Calculated properties

crystal & symmetry & case & theory & remark & result \\
\hline
trigonal Ta$_2$Si$_3$C$_5$ & P3m1, trigonal & - & GGA-PBEsol & - & D(E) averaged from about 0.4 eV below to about 0.4 eV above E$_F$ 0.242 states/eV per atom \\
trigonal Ta$_3$Nb$_3$V$_2$N$_8$ & P3m1, trigonal & - & GGA-PBE & - & D(E) averaged from about 0.4 eV below to about 0.4 eV above E$_F$ 0.130 states/eV per atom \\
monoclinic W$_2$MoGe$_2$Si$_4$ & Cm, monoclinic & neutral molybdenum-on-germanium antisite defect (next to 3 Ge, 3 Mo, 2 Si and 2 W), calculated in a cell of 27 atoms & GGA-PBEsol & - & D(E) averaged from about 0.4 eV below to about 0.4 eV above E$_F$ 0.305 states/eV per atom \\
TiHfCN & R3m & - & r²SCAN & - & D(E) averaged from about 0.4 eV below to about 0.4 eV above E$_F$ 0.265 states/eV per atom \\
trigonal Ge$_2$Si$_3$C$_3$Sn$_2$ & P3m1, trigonal & aluminum incorporated on the germanium sublattice (4-fold site), 16.7% Al doping & LAK & - & D(E) averaged from about 0.4 eV below to about 0.4 eV above E$_F$ 0.073 states/eV per atom \\
tetragonal Co$_2$NiRuSi$_8$ & I4/mmm, tetragonal & - & SCAN & - & D(E) averaged from about 0.4 eV below to about 0.4 eV above E$_F$ 0.339 states/eV per atom \\
rhombohedral ordered Hf$_{0.2}$Zr$_{0.8}$Se$_2$ & R$\bar{3}$m, rhombohedral & - & r²SCAN & - & D(E) averaged from about 0.4 eV below to about 0.4 eV above E$_F$ 0.272 states/eV per atom \\
trigonal TaWS$_2$Se$_2$ & P3m1, trigonal & niobium incorporated on the tantalum sublattice, site fraction 1/4 & LDA & - & D(E) averaged from about 0.4 eV below to about 0.4 eV above E$_F$ 0.363 states/eV per atom \\
rhombohedral Ge$_2$SiC & R3m, rhombohedral & antimony incorporated on the silicon sublattice, site fraction 1/7 & optB88-vdW & - & D(E) averaged from about 0.4 eV below to about 0.4 eV above E$_F$ 0.162 states/eV per atom \\
fcc nickel & - & substitutional zinc impurity, site fraction 1/27 & r²SCAN & - & D(E) averaged from about 0.4 eV below to about 0.4 eV above E$_F$ 1.155 states/eV per atom; DOS spin polarization near E$_F$ -71.28 %; net spin magnetization integrated over the cell 17.27 Bohr magnetons; largest on-site spin moment 0.773 Bohr magnetons \\
tetragonal ZrTa$_4$C$_5$ & I4/m, tetragonal & neutral tantalum vacancy defect, calculated in a cell of 30 atoms & vdW-DF-cx & - & D(E) averaged from about 0.4 eV below to about 0.4 eV above E$_F$ 0.255 states/eV per atom \\
tetragonal Si$_2$CGe & P$\bar{4}$m2, tetragonal & neutral silicon-on-carbon antisite defect, calculated in a cell of 32 atoms & GGA-PBEsol & - & D(E) averaged from about 0.4 eV below to about 0.4 eV above E$_F$ 0.181 states/eV per atom \\
GaAl5As6 & C2/m & - & r²SCAN & - & D(E) averaged from about 0.4 eV below to about 0.4 eV above E$_F$ 0.220 states/eV per atom \\
orthorhombic nickel monosilicide & Pmmn, orthorhombic & - & LDA & - & D(E) averaged from about 0.4 eV below to about 0.4 eV above E$_F$ 0.286 states/eV per atom \\
orthorhombic Y$_2$AlSi$_2$ & Immm, orthorhombic & - & SCAN & - & D(E) averaged from about 0.4 eV below to about 0.4 eV above E$_F$ 0.400 states/eV per atom \\
tetragonal Ag$_3$Al$_4$ & I4/mmm, tetragonal & neutral native silver interstitial, calculated in a cell of 35 atoms & LDA & doubtful & D(E) averaged from about 0.4 eV below to about 0.4 eV above E$_F$ 0.284 states/eV per atom \\
tetragonal FeNi$_6$In & P4/mmm, tetragonal & cobalt incorporated on the nickel sublattice (next to 4 In and 8 Ni), 8.33% Co doping & GGA-PBEsol & - & D(E) averaged from about 0.4 eV below to about 0.4 eV above E$_F$ 0.920 states/eV per atom; DOS spin polarization near E$_F$ -43.11 %; net spin magnetization integrated over the cell 11.51 Bohr magnetons; largest on-site spin moment 2.754 Bohr magnetons \\
1T-titanium diselenide & - & scandium incorporated on the titanium sublattice, (0001)-oriented, in-plane biaxial strain of -3.6%, 1 of 9 sites doped & r²SCAN & - & D(E) averaged from about 0.4 eV below to about 0.4 eV above E$_F$ 0.272 states/eV per atom \\
orthorhombic WPt$_2$ & Immm, orthorhombic & neutral tungsten vacancy defect, calculated in a cell of 27 atoms & GGA-PBEsol & - & D(E) averaged from about 0.4 eV below to about 0.4 eV above E$_F$ 0.591 states/eV per atom \\
Zr3Cu4Si2 & P31m & - & GGA-PBEsol & - & D(E) averaged from about 0.4 eV below to about 0.4 eV above E$_F$ 0.412 states/eV per atom \\
Nb2W2Mo & Cm & Zr substituting for Nb (8-fold site), 25% Zr & TPSS & - & D(E) averaged from about 0.4 eV below to about 0.4 eV above E$_F$ 0.699 states/eV per atom \\
rhombohedral ThB$_2$C & R$\bar{3}$m, rhombohedral & phosphorus incorporated on the boron sublattice, site fraction 1/12 & r2SCAN+D3(BJ) & - & D(E) averaged from about 0.4 eV below to about 0.4 eV above E$_F$ 0.306 states/eV per atom \\
4Hb-tantalum diselenide & P6$_3$/mmc, hexagonal & - & optB88-vdW & - & D(E) averaged from about 0.4 eV below to about 0.4 eV above E$_F$ 0.553 states/eV per atom \\
rhombohedral InGaAsSb & R3m, rhombohedral & neutral native antimony interstitial, calculated in a cell of 28 atoms & LDA & - & D(E) averaged from about 0.4 eV below to about 0.4 eV above E$_F$ 0.154 states/eV per atom \\